Computed values

Formula & Symmetry & System & Method & Remark & Result \\
\hline
Nb$_4$Ti$_2$N$_3$ & Cm, monoclinic & Hf$_\text{Nb}$ center (site 3 of 3), 1 out of 12 & HSE06 hybrid DFT & - & substitution energy -0.07 eV \\
calcium metavanadate(001) surface & C2/c, monoclinic & 5.6-Å-thick slab & MS-PBEl & - & electron affinity 5.10 eV \\
DySI & Pmmn & - & HISS & not the ground state & largest spin moment on one atom 4.995 μB \\
Sc$_4$CSe$_2$S & I-4m2, tetragonal & - & GGA-PBEsol & - & density of states within about 0.4 eV of the Fermi level 0.372 states/eV per atom; highest zone-centre vibration of the computed cell 533.2 cm⁻¹ \\
cubic zirconium vanadate & Pa-3, cubic & In$_\text{Zr}$ center, 1 out of 4 & r2SCAN+D3(BJ)-ATM & - & net spin moment of the cell 1 μB; largest spin moment on one atom 0.065 μB \\
Mo5Se8Te2 & - & sheet & DFT-LDA & - & electron affinity 3.97 eV \\
CaN$_6$ & Fddd, orthorhombic & As$_\text{N}$ center (2-fold site), 1 out of 36 & r2SCAN+rVV10 & - & substitution energy 3.28 eV \\
Nb$_6$Ti$_2$Zr(010) surface & C2/m, monoclinic & 4.6-Å-thick slab & HSE06 hybrid DFT & - & work function 4.34 eV \\